First-principles data

We ran RPBE//rev-vdW-DF2 on the decomposition of surface-bound HCOOH to surface-bound CHOH and O on Mo(110) with 4.5 coadsorbed N(CH3)2 per nm² (1.12 nm² cell) (remark: the layer rearranges into a higher form than its reference, and a lower one may exist) and found that its reverse activation barrier from the separately adsorbed products is 1.63 eV and its transition-state energy relative to that on the clean surface, both referenced to the gas phase is 0.96 eV.
We ran RPBE//rev-vdW-DF2 on dissociation of adsorbed HCOOH into adsorbed HCO and OH on Ru(0001) with 1.3 cyclopentadienyl (Cp) per nm² already adsorbed (1.59 nm² cell) (remark: an adsorbed state may be short-lived) and found that its reverse activation barrier from the separately adsorbed products is 0.73 eV.
When the surface reaction WO2Cl2_ad → WO2Cl_ad + Cl_ad on Si-terminated WSi2(112) (tetragonal phase) in the presence of 12.9 coadsorbed O per nm² (1.24 nm² cell) is calculated with r2SCAN+rVV10//rev-vdW-DF2 (remark: the same calculation in rev-vdW-DF2 missed its lab check on clean surfaces' barriers; the surface itself rearranges; the layer rearranges into a higher form than its reference, and a lower one may exist; may include a further rebuilding of the surface), the reverse activation barrier from the separately adsorbed products is 2.82 eV.
We ran rev-vdW-DF2 on the reaction Ni(dmap)2* → Ni(dmap)* + dmap* on Ni/Si-terminated NiSi(111) precovered with 10.4 O per nm² (1.54 nm² cell, dmap: 1-dimethylamino-2-propoxide) (remark: this method missed its lab check on clean surfaces' barriers; the surface itself rearranges; the layer rearranges into a lower form than its reference; the layer has a lower arrangement that the search missed; the barrier may be far too high, as the path may not begin at the reactant's lowest pose; counts from the reactant's rearranged layer; the top may be too high, as its layer is in a higher form than the reactant's; may include a further rebuilding of the surface; a lower path may have been missed) and found that its reverse activation barrier from the separately adsorbed products is 5.09 eV.
When bond scission CH3* → CH2* + H* on Al/Co-terminated CoAl(110) bearing 7.7 coadsorbed CH3 per nm² (0.91 nm² cell) is calculated with rev-vdW-DF2 (remark: this method missed its lab check on clean surfaces' barriers), the reverse activation barrier from the separately adsorbed products is 0.34 eV and the transition-state energy relative to that on the clean surface, both referenced to the gas phase is 1.12 eV.
When the surface reaction SiH4_ad → SiH3_ad + H_ad on Si-terminated MoSi2(112) (tetragonal phase) in the presence of 4.8 coadsorbed Cl per nm² (1.24 nm² cell) is calculated with optB88-vdW//rev-vdW-DF2 (remark: the same calculation in rev-vdW-DF2 missed its lab check on clean surfaces' barriers; the surface itself rearranges; the layer rearranges into a higher form than its reference, and a lower one may exist; the saddle has no imaginary mode on a rigid slab), the reverse activation barrier from the separately adsorbed products is 0.67 eV.
When the reaction Si2H6* + I* → SiH3SiH2* + HI* on Si-terminated Mo3Si(110) precovered with 5.9 I per nm² (1.35 nm² cell) is calculated with r2SCAN+rVV10//rev-vdW-DF2 (remark: the same calculation in rev-vdW-DF2 missed its lab check on clean surfaces' barriers; the barrier may be too high, as the path starts above the reactants' lowest state; the layer rearranges into a higher form than its reference, and a lower one may exist), the reverse activation barrier from the separately adsorbed products is 1.35 eV.